DFT results

[PBEsol ΔSCF on r²SCAN+rVV10 geometries] α-cristobalite SiO2(101) with 4.9 single silanols per nm², C atom (bonded to H and 2 C; one of 4 alike) of intact adsorbed ScCp3, coverage 0.61 per nm² (remark: its lab check passed, but had no case like this; partly dissociated, with a bond stretched by over 18%): binding energy E_b of the carbon 1s level with respect to the vacuum level of the surface without adsorbates (calibrated to one measured line) = 288.60 eV
[r²SCAN ΔSCF on r²SCAN+rVV10 geometries] surface-hydroxylated (0001) α-Al2O3 (areal density of bridging OH = 15.3 nm⁻²), C atom (in CH3O3S; bonded to 3 H and S) of the adsorbed product of the step OH* + MeSO3H → O3SMe* + H2O, coverage 0.73 × 10¹⁴ cm⁻² (remark: its lab check passed, but had no case like this; the product may have lower forms): binding energy E_b of the carbon 1s level with respect to the vacuum level of the surface without adsorbates (calibrated to one measured line) = 289.81 eV